{"compound": "Ti", "space_group": "P63/mmc", "system": "Cl trapped at a vacancy, Cl next to 5 Ti, including the vacancy's formation, Cl taken from Cl2 gas", "method": "r2SCAN", "remark": "not checked against measurements", "solution energy (without zero-point energy) [eV]": 0.53, "solution energy (with zero-point energy) [eV]": 0.56}
{"compound": "amorphous GeSe", "system": "one H2O molecule, at one cell's lowest site, centred 2.83 Å from the nearest atom of the undisturbed glass, closest contact H to Se 2.36 Å", "method": "PBE0-D3(BJ) on r2SCAN+rVV10 geometries", "remark": "not checked against measurements; a learned potential made the glass", "solution energy (from the free gas, negative if bound) [eV]": -0.49}
{"compound": "Ru interstitial in a-Ge₂As₃Se₅", "system": "total charge -1, E_F halfway between the band edges, sample mean over cells with the metal at each cell's lowest-energy site", "method": "DD-PBE0 on r2SCAN geometries", "remark": "not checked against measurements; a learned potential made the glass; the guest binds to a flaw of the glass in some cells; the glass settled further in some cells", "solution energy (against a free Ru atom) [eV]": -5.79}
{"compound": "cobalt", "space_group": "P6₃/mmc", "system": "He–vacancy complex, ferromagnetic state, He–vacancy complex with 12 Co nearest neighbours, vacancy cost included, He chemical potential from He gas", "method": "r2SCAN on rescaled RPBE geometries", "remark": "not checked against measurements; this functional tends to overestimate metals' moments", "solution energy (without zero-point energy) [eV]": 4.10, "solution energy (with zero-point energy from RPBE) [eV]": 4.17}
{"compound": "silicon-rich amorphous SiN:H network in which H makes up 13% of the atoms (Si₅₂N₅₆H₁₆ cell)", "system": "one NH3 molecule, guest in the most stable position of one cell, its centre 2.41 Å from the nearest atom of the empty glass, nearest guest–host pair H–H at 2.11 Å", "method": "r2SCAN+rVV10", "remark": "not checked against measurements; the glass is a bond-switching model; for the intact gas, which may also react with the glass", "solution energy (from the free gas, negative if bound) [eV]": -0.48, "zero-point correction to the solution energy [eV]": 0.08}
{"compound": "niobium diboride", "space_group": "P6/mmm", "system": "Liᵢ", "method": "PBEsol on r2SCAN geometries", "remark": "not checked against measurements; it pushes an atom of B off its site", "solution energy (against bulk Li) [eV]": 6.37}
{"compound": "amorphous CaMgSi2O6", "system": "one N2 molecule, at one cell's lowest site, centred 2.71 Å from the nearest atom of the undisturbed glass, closest contact N to Mg 2.64 Å", "method": "rev-vdW-DF2 on r2SCAN+rVV10 geometries", "remark": "not checked against measurements; a learned potential made the glass", "solution energy (from the free gas, negative if bound) [eV]": -0.27}
{"compound": "Ta2N", "space_group": "P-31m", "system": "interstitial P, most stable site, P takes a site of N and pushes that atom out, P next to 6 Ta, host N displaced off the lattice sites, P taken from P2 gas", "method": "PBEsol on rescaled r2SCAN geometries", "remark": "not checked against measurements; the lowest interstitial has a host atom off its site, which may take a high barrier to reach; in the undisturbed crystal it would dissolve less, bind to vacancies more strongly and perhaps move faster", "solution energy (without zero-point energy) [eV]": 1.13, "solution energy (with zero-point energy from r2SCAN) [eV]": 1.20}
{"compound": "purple plague", "space_group": "Fm3̄m", "system": "Ga_Al, element-rich limits at μ_i = μ_i(pure element) or where a vacancy formation energy reaches zero, other compounds neglected", "method": "optB86b-vdW on r2SCAN geometries", "remark": "not checked against measurements", "solution energy (Au-rich, Ga from bulk Ga) [eV]": -0.27, "solution energy (Al-rich, Ga from bulk Ga) [eV]": 0.39}
{"compound": "Mo₃Al", "space_group": "Pm3̄n", "system": "He bound to the Al vacancy, He adjacent to 12 Mo, incl. Al vacancy formation, μ_He from He(g), μ_Al from pure Al", "method": "r2SCAN", "remark": "not checked against measurements", "solution energy (without zero-point energy) [eV]": 6.20, "solution energy (with zero-point energy) [eV]": 6.26}
{"compound": "nickel disilicide", "space_group": "Fm3̄m", "system": "Crᵢ", "method": "PBEsol on r2SCAN geometries", "remark": "not checked against measurements", "solution energy (against bulk Cr) [eV]": -0.21}
{"compound": "gold", "space_group": "Fm3̄m", "system": "Cu_Au", "method": "RPBE on r2SCAN geometries", "remark": "not checked against measurements", "solution energy (against bulk Cu) [eV]": -0.04}